First-principles data

Formula  Space group  System  Theory  Remark  Result  measured
monoclinic V$_2$MnO$_6$  C2/m, monoclinic  at 12 GPa  PBE  -  volume per atom 10.3 A^3/atom  -
monoclinic CrMoO$_6$  Pm, monoclinic  -  PBE+D3(BJ)  -  formation energy per atom -1.76 eV per atom  -
tetragonal Li$_2$ClF  P4/mmm, tetragonal  -  PBE  -  formation energy per atom -2.24 eV per atom  -
tetragonal Ni$_2$ThGe$_2$  I4/mmm, tetragonal  under biaxial strain of +1.5% in the (001) plane  r2SCAN  -  volume per atom 17.0 A^3/atom  -
tetragonal ZnRhY$_2$  P4/mmm, tetragonal  biaxially strained by +3% in the (001) plane, cell otherwise fixed  PBEsol  doubtful  mean carrier speed at the Fermi energy 4.373 10⁵ m/s  -
cubic perovskite KPbBr3  Pm-3m  -  SCAN  -  harmonic mean of the directional hole effective masses 0.156 m_0  -
monoclinic NbTaLi$_2$O$_6$  C2/m, monoclinic  -  MACE-MPA-0+D3(BJ) (machine-learned potential)  -  Γ-point frequency of the computational cell's topmost phonon branch 755.0 cm^-1; total energy with respect to the C2-ordered phase -0.172 meV/atom  -
tetragonal Al$_2$IrNb  I-4m2, tetragonal  -  revPBE  -  formation energy per atom -0.48 eV per atom  -
monoclinic CaSeS  Cc, monoclinic  -  LDA  -  average of the 8 shortest interatomic distances from the Ca site 2.914 angstrom  -
tetragonal Ga$_5$P$_2$As$_3$  I-4m2, tetragonal  ε_[100] = -0.5%, uniaxial  PET-OMAD-S+D3(BJ) (machine-learned potential)  -  strain energy per atom 0.159 meV/atom; σ (uniaxial, tension positive) -0.515 GPa  -
rhombohedral AlFeO$_3$  R32, rhombohedral  at 2 GPa  PBEsol  -  total magnetic moment per atom 0.00 μB/atom  AlFeO3 (orthorhombic, Pna21) at ambient pressure: saturation moment per atom 0.08 μB (powder, approximate, spontaneous magnetization per Fe)
NaBaZrBiO6  F-43m  -  LDA  -  volume per atom 14.1 A^3/atom  -